DFT results

At the DFT-r2SCAN level, a Ta5Rh4Pt(101) slab (space group P4/mmm) (thickness t = 8.4 Å) shows a work function of 4.12 eV.
At the DFT-PBEsol level, the (110) surface of V2RhPt3 (space group Pmm2) (8.7 Å film) shows a work function of 5.12 eV.
According to DFT-r2SCAN, a LiYCu2P2(10-10) slab (space group P-3m1) (thickness t = 3.4 Å) has a work function of 4.09 eV.
According to DFT (LDA), the (100) surface of CoAu2Zn5 (space group I4/mmm) (9.8 Å film) has a work function of 4.52 eV.
At the GAM level, a U2Pd2Sn(100) slab (space group P4/mbm) (thickness t = 7.4 Å) shows a work function of 3.16 eV.
At the DFT-PBEsol level, a Zr2Ti2VN5(110) slab (space group I4mm) (thickness t = 6.5 Å) shows a work function of 2.73 eV.
At the EV93 level, a TaNb2VN4(11-20) slab (space group P-6m2) (thickness t = 7.2 Å) (remark: doubtful) shows a work function of 3.56 eV.
At the HISS level, a (010) film of Mg3In2Ga (t_film ≈ 14 Å, surface ∥ parent {110}_tet, Ge replacing the outermost Ga) (remark: doubtful) shows a work function of 3.80 eV.